DFT results

## RbK₂SnSb₃ (Cm), (010) facet, 10.8 Å film
HISS+SOC results
workfunction: 3.24 eV

## Y₄AuCu₂Zn (R-3m)
r2SCAN results
electronic DOS in a window of about ±0.2 eV centered on the Fermi energy: 0.600 states/eV per atom